Calculated properties

Pd₂AgGa (P4/mmm) was studied in r²SCAN, where its net spin moment equals 0.00 μB/atom.